Task: estimate the r²SCAN+rVV10 shifted to the HSE06 gap result for C16H9NO6 [Pc].
Answer: RI (long-wavelength limit) 1.90, electronic contribution to the dielectric constant 3.61, n(589 nm) 2.02, double refraction at long wavelengths 0.268, birefringence value (Δn) at λ = 589 nm 0.306 and direct absorption edge (α = 1 μm⁻¹) 2.71 eV

Q: What does r²SCAN shifted to the HSE06 gap give for KMoO2F3 [Imma]?
A: The RI (long-wavelength limit) is 1.69, the electronic contribution to the dielectric constant is 2.84, the n(589 nm) is 1.71, the double refraction at long wavelengths is 0.249, the birefringence value (Δn) at λ = 589 nm is 0.273 and the Abbe no. is 35.